Calculated properties

r²SCAN gives a Zn atom (bonded to 4 O; to 5 O without the defect; 3.50 Å from the defect) at interstitial H (charge -1; as H on metal; nearest metals Zn at 1.7 Å, Zn at 1.7 Å, Zn at 2.6 Å, In at 2.6 Å and In at 3.3 Å) in amorphous ternary oxide containing indium and zinc in a mole ratio of 1 to 5 (remark: not checked against measurements; a learned potential made the glass; usually not the lowest form at this charge; without the cell's charged background, about 0.2 eV higher per unit of positive charge; with the core hole its sign may differ) a Zn 1s binding energy shift without final-state effects, relative to the Zn average in the defect-free film of 0.50 eV and an initial-state Zn 1s core-level binding energy shift relative to the same atom in the defect-free structure of 0.42 eV.
r²SCAN predicts that a Zn atom (bonded to 4 O; 3.74 Å from the defect) at an O vacancy with one H 2.3 Å away (charge +1; as H on metal; the missing O was bonded to 1 In, 1 Ga and 1 Zn; the metals nearest to the vacant site are In at 2.1 Å, Zn at 2.4 Å, Ga at 3.3 Å, In at 3.5 Å and Zn at 3.7 Å) in reduced-density amorphous InGaZnO$_{4}$ (ρ = 5.24 g cm⁻³) (remark: not checked against measurements; a learned potential made the glass; includes a lasting rearrangement of the glass; without the cell's charged background, about 0.2 eV higher per unit of positive charge; with the core hole its sign may differ) has a Zn 1s binding energy shift without final-state effects, relative to the Zn average in the defect-free film of 0.09 eV and an initial-state Zn 1s core-level binding energy shift relative to the same atom in the defect-free structure of -0.31 eV.
r²SCAN predicts that a Zn atom (bonded to 4 O; 3.17 Å from the defect) at an O vacancy (charge +2; the missing O was bonded to 2 In, 1 Ga and 1 Zn; nearest metals In at 1.9 Å, Ga at 2.0 Å, In at 2.6 Å, In at 2.9 Å and Zn at 3.2 Å) in amorphous 3:1:2 indium-gallium-zinc oxide (remark: not checked against measurements; a learned potential made the glass; includes a lasting rearrangement of the glass; without the cell's charged background, about 0.2 eV higher per unit of positive charge; with the core hole its sign may differ) has a Zn 1s binding energy shift without final-state effects, relative to the Zn average in the defect-free film of -0.03 eV and an initial-state Zn 1s core-level binding energy shift relative to the same atom in the defect-free structure of 0.13 eV.
r²SCAN predicts that a Zn atom (bonded to 4 O; 2.48 Å from the defect) at interstitial H (charge -1; as H on metal; nearest metals Zn at 1.8 Å, Zn at 1.8 Å, Zn at 2.5 Å, Zn at 2.7 Å and In at 3.0 Å) in amorphous 1:1:2 indium-gallium-zinc oxide (remark: not checked against measurements; a learned potential made the glass; usually not the lowest form at this charge; without the cell's charged background, about 0.2 eV higher per unit of positive charge; with the core hole its sign may differ) has a Zn 1s binding energy shift without final-state effects, relative to the Zn average in the defect-free film of -0.02 eV and an initial-state Zn 1s core-level binding energy shift relative to the same atom in the defect-free structure of -0.15 eV.
r²SCAN predicts that a Zn atom (bonded to 4 O; 3.86 Å from the defect) at an O vacancy holding two H (charge 0; as two H on metals; the missing O was bonded to 3 In and 1 Zn; nearest metals In at 2.0 Å, In at 2.1 Å, Zn at 2.5 Å, In at 2.6 Å and Zn at 3.2 Å) in amorphous 2:1:3 indium-gallium-zinc oxide (remark: not checked against measurements; a learned potential made the glass; with the core hole its sign may differ) has a Zn 1s binding energy shift without final-state effects, relative to the Zn average in the defect-free film of -0.21 eV and an initial-state Zn 1s core-level binding energy shift relative to the same atom in the defect-free structure of -0.02 eV.
r²SCAN gives a Zn atom (bonded to 5 O; to 6 O without the defect; 3.01 Å from the defect) at an O vacancy holding two H (charge 0; as two H on metals; the missing O was bonded to 2 Ga and 2 Zn; nearest metals Ga at 2.2 Å, Ga at 2.4 Å, Zn at 2.5 Å, Zn at 2.6 Å and Ga at 3.6 Å) in amorphous ternary oxide containing gallium and zinc in a mole ratio of 2 to 1 (remark: not checked against measurements; a learned potential made the glass; with the core hole its sign may differ) a Zn 1s binding energy shift without final-state effects, relative to the Zn average in the defect-free film of 0.14 eV and an initial-state Zn 1s core-level binding energy shift relative to the same atom in the defect-free structure of 0.11 eV.
r²SCAN predicts that a Zn atom (bonded to 4 O; 2.10 Å from the defect) at an O vacancy with one H 3.9 Å away (charge -1; as H on metal; the missing O was bonded to 4 Zn; the metals nearest to the vacant site are Zn at 1.6 Å, Zn at 1.8 Å, Zn at 1.9 Å, Zn at 2.1 Å and Zn at 2.9 Å) in amorphous ternary oxide containing gallium and zinc in a mole ratio of 1 to 2 (remark: not checked against measurements; a learned potential made the glass; it may ionize in a larger cell; metals trap two of the electrons, and in HSE06 such forms are almost never as stable as charge +1; without the cell's charged background, about 0.2 eV higher per unit of positive charge; with the core hole its sign may differ) has a Zn 1s binding energy shift without final-state effects, relative to the Zn average in the defect-free film of 0.17 eV and an initial-state Zn 1s core-level binding energy shift relative to the same atom in the defect-free structure of 0.02 eV.
r²SCAN predicts that a Zn atom (bonded to 4 O; 3.85 Å from the defect) at interstitial H (charge +1; as a hydroxyl; nearest metals Ga at 2.4 Å, Zn at 2.5 Å, Ga at 3.0 Å, Ga at 3.1 Å and Ga at 3.2 Å) in amorphous ternary oxide containing gallium and zinc in a mole ratio of 5 to 1 (remark: not checked against measurements; a learned potential made the glass; without the cell's charged background, about 0.2 eV higher per unit of positive charge; with the core hole its sign may differ) has a Zn 1s binding energy shift without final-state effects, relative to the Zn average in the defect-free film of 0.23 eV and an initial-state Zn 1s core-level binding energy shift relative to the same atom in the defect-free structure of -0.04 eV.
r²SCAN gives a Zn atom (bonded to 4 O; 2.76 Å from the defect) at an O vacancy holding one H (charge +1; as H on metal; the missing O was bonded to 1 In and 3 Zn; nearest metals Zn at 1.7 Å, Zn at 2.0 Å, Zn at 2.3 Å, In at 2.8 Å and In at 3.1 Å) in amorphous ternary oxide containing indium and zinc in a mole ratio of 1 to 2 (remark: not checked against measurements; a learned potential made the glass; includes a lasting rearrangement of the glass; without the cell's charged background, about 0.2 eV higher per unit of positive charge; with the core hole its sign may differ) a Zn 1s binding energy shift without final-state effects, relative to the Zn average in the defect-free film of -0.16 eV and an initial-state Zn 1s core-level binding energy shift relative to the same atom in the defect-free structure of -0.01 eV.
r²SCAN predicts that a Zn atom (bonded to 4 O; 3.52 Å from the defect) at interstitial H (charge +1; as a hydroxyl; nearest metals Zn at 2.5 Å, Ga at 2.5 Å, Ga at 2.5 Å, Ga at 2.6 Å and Zn at 2.8 Å) in amorphous ternary oxide containing gallium and zinc in a mole ratio of 1 to 1 (remark: not checked against measurements; a learned potential made the glass; includes a lasting rearrangement of the glass; without the cell's charged background, about 0.2 eV higher per unit of positive charge; with the core hole its sign may differ) has a Zn 1s binding energy shift without final-state effects, relative to the Zn average in the defect-free film of -0.46 eV and an initial-state Zn 1s core-level binding energy shift relative to the same atom in the defect-free structure of -0.15 eV.
r²SCAN gives a Zn atom (bonded to 4 O; 2.75 Å from the defect) (the lower in shift of 2 such) at interstitial H (charge -1; as a hydroxyl; nearest metals Zn at 2.4 Å, Zn at 2.4 Å, Zn at 2.7 Å, Zn at 2.8 Å and Zn at 2.9 Å) in amorphous ternary oxide containing indium and zinc in a mole ratio of 1 to 3 (remark: not checked against measurements; a learned potential made the glass; it may ionize in a larger cell; metals trap two of the electrons, and in HSE06 such forms are almost never as stable as charge +1; includes a lasting rearrangement of the glass; without the cell's charged background, about 0.2 eV higher per unit of positive charge; with the core hole its sign may differ) a Zn 1s binding energy shift without final-state effects, relative to the Zn average in the defect-free film of -0.20 eV and an initial-state Zn 1s core-level binding energy shift relative to the same atom in the defect-free structure of -0.27 eV.
r²SCAN gives a Zn atom (bonded to 6 O; 2.56 Å from the defect) at interstitial H (charge +1; as a hydroxyl; nearest metals In at 2.4 Å, Zn at 2.5 Å, Zn at 2.6 Å, In at 2.6 Å and In at 2.6 Å) in amorphous 3:1:1 indium-gallium-zinc oxide (remark: not checked against measurements; a learned potential made the glass; without the cell's charged background, about 0.2 eV higher per unit of positive charge; with the core hole its sign may differ) a Zn 1s binding energy shift without final-state effects, relative to the Zn average in the defect-free film of -0.01 eV and an initial-state Zn 1s core-level binding energy shift relative to the same atom in the defect-free structure of 0.10 eV.
r²SCAN gives a Zn atom (bonded to 4 O; 3.61 Å from the defect) at interstitial H (charge +1; as a hydroxyl; nearest metals Zn at 2.4 Å, Zn at 2.4 Å, Zn at 2.4 Å, Zn at 2.6 Å and In at 2.7 Å) in amorphous 1:1:4 indium-gallium-zinc oxide (remark: not checked against measurements; a learned potential made the glass; includes a lasting rearrangement of the glass; without the cell's charged background, about 0.2 eV higher per unit of positive charge; with the core hole its sign may differ) a Zn 1s binding energy shift without final-state effects, relative to the Zn average in the defect-free film of -0.19 eV and an initial-state Zn 1s core-level binding energy shift relative to the same atom in the defect-free structure of -0.07 eV.
r²SCAN gives a Zn atom (bonded to 4 O; 3.55 Å from the defect) at an O vacancy (charge 0; the missing O was bonded to 3 In and 1 Zn; nearest metals In at 1.7 Å, Zn at 1.8 Å, In at 2.1 Å, In at 2.6 Å and Zn at 3.5 Å) in amorphous 2:1:2 indium-gallium-zinc oxide (remark: not checked against measurements; a learned potential made the glass; with the core hole its sign may differ) a Zn 1s binding energy shift without final-state effects, relative to the Zn average in the defect-free film of 0.38 eV and an initial-state Zn 1s core-level binding energy shift relative to the same atom in the defect-free structure of 0.34 eV.
r²SCAN predicts that a Zn atom (neighbours O at 1.85, 1.86, 2.13 and 2.15 Å; nearest metal Zn at 2.77 Å; 2.11 Å from the defect) at an O vacancy (charge +2; the missing O was bonded to 1 In and 2 Zn; nearest metals Zn at 2.0 Å, Zn at 2.1 Å, In at 2.2 Å, Zn at 3.4 Å and Zn at 3.6 Å) in amorphous ternary oxide containing indium and zinc in a mole ratio of 1 to 1 (remark: not checked against measurements; a learned potential made the glass; without the cell's charged background, about 0.2 eV higher per unit of positive charge; with the core hole its sign may differ) has a Zn 1s binding energy shift without final-state effects, relative to the Zn average in the defect-free film of 0.51 eV and an initial-state Zn 1s core-level binding energy shift relative to the same atom in the defect-free structure of 0.81 eV.
r²SCAN gives a Zn atom (bonded to 4 O; 3.15 Å from the defect) at interstitial H (charge +1; as a hydroxyl; nearest metals Zn at 2.4 Å, Zn at 2.4 Å, Zn at 2.5 Å, In at 2.8 Å and Ga at 2.8 Å) in amorphous 1:3:6 indium-gallium-zinc oxide (remark: not checked against measurements; a learned potential made the glass; includes a lasting rearrangement of the glass; without the cell's charged background, about 0.2 eV higher per unit of positive charge; with the core hole its sign may differ) a Zn 1s binding energy shift without final-state effects, relative to the Zn average in the defect-free film of -0.41 eV and an initial-state Zn 1s core-level binding energy shift relative to the same atom in the defect-free structure of -0.16 eV.